{"formula": "Cu(110) [Fm-3m] on top of CdSe(110) [F-43m]", "xc": "r2SCAN+rVV10 with HSE06 band edges", "remark": "this method failed a lab check: a barrier's change between two metals on one substrate", "n-type barrier height [eV]": -0.18, "p-type barrier height [eV]": 1.57, "experimental value": "Cu on CdSe: Schottky barrier for electrons 0.33 eV (298 K, vacuum-cleaved surface, photoresponse)"}
{"formula": "Au(111) on HfO2(001) (baddeleyite structure)", "xc": "r2SCAN+rVV10 with HSE06 band edges", "n-type barrier height [eV]": 2.20, "experimental value": "Au on HfO2: Schottky barrier for electrons 3.7 eV (ALD film on (100) Si, internal photoemission)"}
{"formula": "YSi on GaAs(001)", "xc": "r2SCAN with HSE06 band edges", "remark": "this method failed a lab check: a barrier's change between two contacts on one III–V crystal; this method failed a lab check: a barrier's change between two nitrides or other such compounds on Si or Ge", "n-type barrier height [eV]": 0.33, "p-type barrier height [eV]": 0.90}
{"formula": "NbN(100) [Fm-3m] on top of Si3Ge(112) [P-4m2] [diamond structure (110)]", "xc": "r2SCAN+rVV10 with HSE06 band edges", "remark": "this method failed a lab check: a barrier's change between two metals on one substrate", "n-type barrier height [eV]": 0.82, "p-type barrier height [eV]": 0.00}
{"formula": "Pt2Te3(0001) [R-3m] on top of YCuS2(001) [Pnma]", "xc": "r2SCAN+rVV10 with HSE06 band edges", "remark": "this method failed a lab check: a barrier's change between two metals on one substrate", "n-type barrier height [eV]": 1.38, "p-type barrier height [eV]": 1.27}
{"formula": "ReSi on Si(111), with segregated Zn", "xc": "r2SCAN with HSE06 band edges", "remark": "this method failed its lab check", "n-type barrier height [eV]": 0.38, "p-type barrier height [eV]": 0.73}
{"formula": "YNi2(100) [Fd-3m] on top of Ca2Sn(001) [Pnma]", "xc": "r2SCAN+rVV10 with HSE06 band edges", "remark": "this method failed a lab check: a barrier's change between two metals on one substrate", "n-type barrier height [eV]": 0.42, "p-type barrier height [eV]": -0.04}
{"formula": "P21/m ZrTe3(001) on I-42d SiO2(100)", "xc": "r2SCAN+rVV10 with HSE06 band edges", "remark": "this method failed a lab check: a barrier's change between two metals on one substrate", "n-type barrier height [eV]": 2.84, "p-type barrier height [eV]": 4.99}
{"formula": "YB12(100) [Fm-3m] on top of Sr2ZnN2(001) [I4/mmm]", "xc": "r2SCAN+rVV10 with HSE06 band edges", "remark": "this method failed a lab check: a barrier's change between two metals on one substrate", "n-type barrier height [eV]": 0.52, "p-type barrier height [eV]": 1.10}
{"formula": "NiSi2/Si(110) metal-semiconductor junction, with Ga segregated at the interface", "xc": "r2SCAN with HSE06 band edges", "remark": "this method failed its lab check", "n-type barrier height [eV]": 0.53, "p-type barrier height [eV]": 0.59}
{"formula": "HfSi/Si(111) metal-semiconductor junction, with Mg segregated at the interface", "xc": "r2SCAN with HSE06 band edges", "remark": "this method failed its lab check", "n-type barrier height [eV]": 0.43, "p-type barrier height [eV]": 0.69}
{"formula": "K on c-BN(110)", "xc": "r2SCAN with HSE06 band edges", "remark": "this method failed its lab check", "n-type barrier height [eV]": 1.29, "p-type barrier height [eV]": 4.49}